Calculated properties

Formula, Symmetry, Method, "Optical dielectric constant (real part, 633 nm)", ε″(633 nm)
CSV2, #166, r2SCAN, 0.14, 17
Ir2Rh3Zn, #123, r2SCAN, -22, 42
AcHNiSb, #156, r2SCAN, 6.2, 6.5
CRuSc2Sn, #123, r2SCAN, 0.51, 13
SbSe3Y4, #139, r2SCAN+rVV10, -0.57, 1.7
Ba5BiGa5, #187, r2SCAN, 0.59, 18
BiLa5Sb4, #71, r2SCAN+rVV10, 9.3, 9.2
Cu3Pt, #139, r2SCAN, -9.5, 19
Ba2LaO6Pt, #225, r2SCAN, 3.6, 0.75
BaCr2P2, #139, r2SCAN, 4.9, 7.2
GaNb5Si2, #140, r2SCAN, 3.3, 21
NaPd2PtSi2, Imm2, r2SCAN, -4.3, 16